First-principles data

tetragonal In3SbP2 (I-4m2, No. 119) (biaxially strained by -0.5% in the (110) plane) was studied in WC, where its energy relative to the unstrained cell equals 0.266 meV/atom and its mean in-plane stress, positive in tension equals -0.330 GPa. Within PET-OMat-S (machine-learned potential), orthorhombic In2GaS3 (Immm, No. 71) (+1.5% (001) biaxial strain, out-of-plane dimension fixed) is found to have an energy relative to the unstrained cell of 3.432 meV/atom and a mean in-plane stress, positive in tension of 1.591 GPa. monoclinic TiRu3O8 (C2/m, No. 12) (under uniaxial strain of -2% in the [001] direction) was studied in GFN1-xTB (tight binding), where its energy relative to the unstrained cell equals 0.821 meV/atom and its uniaxial stress, positive in tension equals -2.397 GPa. Within PET-MAD-S 1.6 (machine-learned potential), tetragonal VZn2Al (P4/mmm, No. 123) (biaxially strained by -2% in the (100) plane) is found to have an energy relative to the unstrained cell of 7.514 meV/atom and a mean in-plane stress, positive in tension of -4.594 GPa. Within PET-OMAD-S (machine-learned potential), trigonal Pb2SnNb3O9 (P-3m1, No. 164) (biaxially strained by -1.6% in the (0001) plane) is found to have an energy relative to the unstrained cell of 3.052 meV/atom and a mean in-plane stress, positive in tension of -2.250 GPa. Within PET-OMat-S (machine-learned potential), orthorhombic MnSiN2 (Pna2_1, No. 33) (biaxially strained by -0.5% in the (010) plane) is found to have an energy relative to the unstrained cell of 0.497 meV/atom and a mean in-plane stress, positive in tension of -1.397 GPa. tetragonal Ba2TiSnO6 (P4/mmm, No. 123) (biaxially strained by +1% in the (001) plane) was studied in rigid-ion Morse (force field), where its energy relative to the unstrained cell equals 2.060 meV/atom and its mean in-plane stress, positive in tension equals 2.420 GPa. HT-clinoenstatite MgSiO3 (under uniaxial strain of -2% in the [001] direction) was studied in PET-MAD-S 1.6 (machine-learned potential), where its energy relative to the unstrained cell equals 2.490 meV/atom and its uniaxial stress, positive in tension equals -3.607 GPa. cubic perovskite BaZrO3 (under uniaxial strain of -0.8% in the [110] direction) was studied in SevenNet-0 (machine-learned potential), where its energy relative to the unstrained cell equals 0.661 meV/atom and its uniaxial stress, positive in tension equals -1.721 GPa. Within MACE-MPA-0 (machine-learned potential), tetragonal PbZrO3 (P4mm, No. 99) (biaxially strained by +0.75% in the (001) plane) is found to have an energy relative to the unstrained cell of 0.872 meV/atom and a mean in-plane stress, positive in tension of 1.258 GPa. SnSi3Ge4 (Amm2) (-1.2% biaxial strain in the (001) plane) was studied in PBEsol, where its energy relative to the unstrained cell equals 2.839 meV/atom and its mean in-plane stress, positive in tension equals -1.603 GPa. rhombohedral Si7C3Ge4 (R3m, No. 160) (-3% (0001) biaxial strain, out-of-plane dimension fixed) was studied in PET-OMat-S (machine-learned potential), where its energy relative to the unstrained cell equals 18.05 meV/atom and its mean in-plane stress, positive in tension equals -6.252 GPa. orthorhombic SnSi3 (Fmm2, No. 42) (under +5.4% shear between [100] and [001]) was studied in PBE, where its energy relative to the unstrained cell equals 8.768 meV/atom and its shear stress equals 2.052 GPa. orthorhombic Ag3Cu3Sn2 (Pmm2, No. 25) (+1.5% (001) biaxial strain, out-of-plane dimension fixed) was studied in PET-OMAD-S (machine-learned potential), where its energy relative to the unstrained cell equals 4.980 meV/atom and its mean in-plane stress, positive in tension equals 3.168 GPa. Within PET-OMAD-S (machine-learned potential), monoclinic LiScAs2O7 (C2, No. 5) (under uniaxial strain of +1.2% in the [100] direction) is found to have an energy relative to the unstrained cell of 0.537 meV/atom and a uniaxial stress, positive in tension of 1.138 GPa. tetragonal KLaHfSnO6 (P4mm, No. 99) (biaxially strained by +3.6% in the (001) plane) was studied in MACE-MPA-0 (machine-learned potential), where its energy relative to the unstrained cell equals 31.39 meV/atom and its mean in-plane stress, positive in tension equals 9.464 GPa. RuIr (P-6m2) (-1% biaxial strain in the (10-10) plane) was studied in PET-OMat-S (machine-learned potential), where its energy relative to the unstrained cell equals 5.543 meV/atom and its mean in-plane stress, positive in tension equals -6.449 GPa. Within CHGNet 0.3.0 (machine-learned potential), MoP (P-6m2) (+1.12% shear strain between [1-100] and [11-20]) is found to have an energy relative to the unstrained cell of 0.181 meV/atom and a shear stress of 0.331 GPa. tetragonal Sr2AlNbO6 (P4/mmm, No. 123) (biaxially strained by +1.6% in the (001) plane) was studied in optB88-vdW, where its energy relative to the unstrained cell equals 6.863 meV/atom and its mean in-plane stress, positive in tension equals 5.596 GPa. Within EAM (force field), rhombohedral Ta2WCo9 (R3m, No. 160) (under uniaxial strain of +0.75% in the [0001] direction) is found to have an energy relative to the unstrained cell of 0.570 meV/atom and a uniaxial stress, positive in tension of 1.978 GPa. defect chalcopyrite CdGa2Se4 (I-4) (-1% biaxial strain in the (110) plane) was studied in SevenNet-l3i5+D3(BJ) (machine-learned potential), where its energy relative to the unstrained cell equals 1.112 meV/atom and its mean in-plane stress, positive in tension equals -0.698 GPa. monoclinic NiWO4 (P2/c, No. 13) (biaxially strained by +0.75% in the (001) plane) was studied in PET-OMat-S (machine-learned potential), where its energy relative to the unstrained cell equals 1.048 meV/atom and its mean in-plane stress, positive in tension equals 1.946 GPa. Within PET-MAD-S 1.6 (machine-learned potential), orthorhombic ZnIn2Se4 (Aem2, No. 39) (biaxially strained by -2.4% in the (001) plane) is found to have an energy relative to the unstrained cell of 5.500 meV/atom and a mean in-plane stress, positive in tension of -1.386 GPa. Within MACE-MPA-0 (machine-learned potential), trigonal MnFePtNi9 (P3m1, No. 156) (biaxially strained by -2.4% in the (0001) plane) is found to have an energy relative to the unstrained cell of 19.89 meV/atom and a mean in-plane stress, positive in tension of -12.14 GPa. monoclinic TaNbVN3 (Pm, No. 6) (biaxially strained by +1.2% in the (100) plane) was studied in MACE-MPA-0 (machine-learned potential), where its energy relative to the unstrained cell equals 5.524 meV/atom and its mean in-plane stress, positive in tension equals 7.099 GPa. A sheet of GeBrI (+1% biaxial strain in its plane) was studied in PBEsol, where its energy relative to the unstrained cell equals 0.865 meV/atom and its mean in-plane stress, positive in tension equals 0.321 N/m. Within RPBE, CsCl-type RbCl (biaxially strained by +2.4% in the (110) plane) is found to have an energy relative to the unstrained cell of 2.752 meV/atom and a mean in-plane stress, positive in tension of 0.383 GPa. Within PET-MAD-S 1.6+D3(BJ) (machine-learned potential), ZrTiO4 (Cmmm) (-1.5% uniaxial strain along [001]) is found to have an energy relative to the unstrained cell of 3.146 meV/atom and a uniaxial stress, positive in tension of -5.744 GPa. Within PET-OMat-S (machine-learned potential), δ-MoN (P6_3mc, No. 186) (biaxially strained by +1.6% in the (0001) plane) is found to have an energy relative to the unstrained cell of 8.141 meV/atom and a mean in-plane stress, positive in tension of 7.881 GPa. Within PET-OMat-S (machine-learned potential), ScGaN2 (P4/mmm) (+4.5% biaxial strain in the (001) plane, other dimensions held) is found to have an energy relative to the unstrained cell of 52.24 meV/atom and a mean in-plane stress, positive in tension of 15.22 GPa. Within MACE-MPA-0 (machine-learned potential), a sheet of WMoS4 (+1% uniaxial strain in its plane, at right angles to a shortest lattice vector) is found to have an energy relative to the unstrained cell of 1.281 meV/atom and a uniaxial stress, positive in tension of 1.393 N/m. Within PBEsol, orthorhombic SnGe (Pmma, No. 51) (under uniaxial strain of -0.8% in the [100] direction) is found to have an energy relative to the unstrained cell of 0.508 meV/atom and a uniaxial stress, positive in tension of -0.516 GPa.